DFT results

Hf0.5Zr0.5O2:Sc (Pca2₁, 6.25% cation-site substitution, 1.56% of O sites vacant for charge balance), film orientation (111), -3% biaxial strain, Hf15Zr15Sc2O63 simulation cell, one quasi-random structure
functional: r2SCAN+rVV10
Z*(Sc), mean: 3.94 e
Z*(Hf), mean: 5.21 e
Z*(Zr), mean: 5.31 e
Z*(O), mean: -2.63 e